intermetallic Gd6Co2Al (Immm, No. 71)
functional: r2SCAN meta-GGA
electrons per atom (filled shells, Gd 5d): 2.2
band centre from the Fermi level (filled shells, Gd 5d): -1.51 eV
electrons per atom (filled shells, Gd 4f): 7.0
band centre from the Fermi level (filled shells, Gd 4f): -5.34 eV
electrons per atom (filled shells, Co 3d): 7.8
band centre from the Fermi level (filled shells, Co 3d): -2.02 eV

Ag2AuAsTe4 (P2/m, No. 10)
functional: r2SCAN+rVV10
electrons per atom (filled shells, Ag 4d): 9.8
band centre from the Fermi level (filled shells, Ag 4d): -4.51 eV
electrons per atom (filled shells, Au 5d): 9.6
band centre from the Fermi level (filled shells, Au 5d): -4.77 eV
electrons per atom (filled shells, As 4s): 1.9
band centre from the Fermi level (filled shells, As 4s): -10.78 eV

lanthanum nickel aluminum silicide (La2Ni3AlSi4) (P-4m2, No. 115)
functional: r2SCAN meta-GGA
electrons per atom (filled shells, Al 3p): 2.2
band centre from the Fermi level (filled shells, Al 3p): -4.50 eV
electrons per atom (filled shells, Si 3p): 3.0
band centre from the Fermi level (filled shells, Si 3p): -3.36 eV

Ti6In2Si (P-62m)
functional: r2SCAN meta-GGA
electrons per atom (filled shells, Si 3p): 3.2
band centre from the Fermi level (filled shells, Si 3p): -3.11 eV

intermetallic V4NiGa (Cmmm, No. 65)
functional: r2SCAN meta-GGA
electrons per atom (filled shells, V 3d): 4.0
band centre from the Fermi level (filled shells, V 3d): -1.62 eV
electrons per atom (filled shells, Ni 3d): 8.8
band centre from the Fermi level (filled shells, Ni 3d): -2.28 eV
electrons per atom (filled shells, Ga 4s): 1.2
band centre from the Fermi level (filled shells, Ga 4s): -7.31 eV

C14H18N12O8Zn (P-1, No. 2)
functional: r2SCAN+rVV10
electrons per atom (filled shells, Zn 3d): 10
band centre from the valence band top (filled shells, Zn 3d): -3.74 eV
electrons per atom (filled shells, C 2p): 2.5
band centre from the valence band top (filled shells, C 2p): -5.45 eV
electrons per atom (filled shells, O 2p): 4.9
band centre from the valence band top (filled shells, O 2p): -3.22 eV

K2TlInTe4 (I-42m)
functional: r2SCAN+rVV10
electrons per atom (filled shells, K 3p): 6.0
band centre from the valence band top (filled shells, K 3p): -13.77 eV
electrons per atom (filled shells, Tl 6s): 1.3
band centre from the valence band top (filled shells, Tl 6s): -6.11 eV
electrons per atom (filled shells, Tl 6p): 1.7
electrons per atom (filled shells, In 5s): 1.1

CH7NO (Pbca)
functional: r2SCAN+rVV10
electrons per atom (filled shells, N 2p): 4.3
band centre from the valence band top (filled shells, N 2p): -3.93 eV